Crystal, System, Theory, Remark, Result
a free-standing (101) film of 6 cation layers cut from rutile (P42/mnm) SnO2, with 1 HCl taken up on each face per 27 Å² cell, r²SCAN+rVV10, not checked against measurements; sensitive to the arrangement of H; the k-mesh can miss a band edge, "electron affinity E_vac − EC (bulk EC, avg. of both faces) 6.49 eV"
isolated slab with 6 metal-atom layers built from bulk P42/nmc HfO₂ in the (110) orientation, "orientation given in the axes of a 3.6 × 3.6 × 5.2 Å cell, both faces clean, constrained to its original symmetry", HSE06 on r²SCAN+rVV10 geometries, not checked against measurements; keeps its phase only while its symmetry is held; the k-mesh can miss a band edge, "electron affinity E_vac − EC (bulk EC, avg. of both faces) 2.80 eV"
a free-standing (001) film of 12 cation layers cut from monoclinic (P21/c) Hf0.5Zr0.5O2, "Hf and Zr in alternate planes, bare", one-shot HSE06 on r²SCAN+rVV10 orbitals and geometries, not checked against measurements; the k-mesh can miss a band edge, bulk-referenced EA on the higher-vacuum-level side of the slab 3.03 eV; depth of the bulk conduction band minimum below vacuum on the lower-vacuum-level side 2.74 eV
isolated slab with 6 metal-atom layers built from bulk P42/nmc ZrO₂ in the (110) orientation, "clean surfaces, biaxial strain ε = -1.5%, indices of the 3.6 × 3.6 × 5.2 Å bulk cell", r²SCAN+rVV10, not checked against measurements; it may have no barrier to the lower form; only metastable; the k-mesh can miss a band edge, "electron affinity E_vac − EC (bulk EC, avg. of both faces) 3.67 eV"
"a free-standing (01-12) film of 8 cation layers cut from α (corundum, R-3c) Ga2O3", "indexed on a 5.0 × 5.0 × 13.4 Å cell, with 3 H2O taken up on each face per 27 Å² cell", r²SCAN+rVV10, not checked against measurements; some molecules are loosely bound and turn easily; sensitive to the arrangement of H; the k-mesh can miss a band edge, "electron affinity E_vac − EC (bulk EC, avg. of both faces) 4.81 eV"
"freestanding corundum-type Al₂O₃ (α phase, R3̄c) nanosheet with (112̄0) faces and a thickness of 6 cation layers", "clean surfaces, biaxial strain ε = -2%, indices of the 4.8 × 4.8 × 13.0 Å bulk cell", r²SCAN+rVV10, not checked against measurements; the k-mesh can miss a band edge, "electron affinity E_vac − EC (bulk EC, avg. of both faces) 1.23 eV"
a free-standing (001) film of 6 cation layers cut from brookite (Pbca) TiO2, "indexed on a 9.2 × 5.4 × 5.1 Å cell, in-plane lattice relaxed, with areas as cut, bare", one-shot HSE06 on r²SCAN+rVV10 orbitals and geometries, not checked against measurements; one-shot gaps come out too wide in this compound; the k-mesh can miss a band edge, "electron affinity E_vac − EC (bulk EC, avg. of both faces) 3.95 eV"
free-standing fluorite (Fm-3m) CeO₂(111) slab with 5 cation layers, "1 H₂O(ads) per side per cell, cell area 51 Å²", one-shot HSE06 on r²SCAN+rVV10 orbitals and geometries, not checked against measurements; sensitive to the arrangement of H; one-shot gaps come out too wide in this compound; the k-mesh can miss a band edge, "electron affinity E_vac − EC (bulk EC, avg. of both faces) 2.83 eV"
free-standing (01-11) film of 6 cation layers cut from hexagonal (P-3m1) La2O3, "clean surfaces, biaxial strain ε = -2%, indices of the 3.9 × 3.9 × 6.1 Å bulk cell", r²SCAN+rVV10, not checked against measurements; the k-mesh can miss a band edge, "electron affinity E_vac − EC (bulk EC, avg. of both faces) 1.23 eV"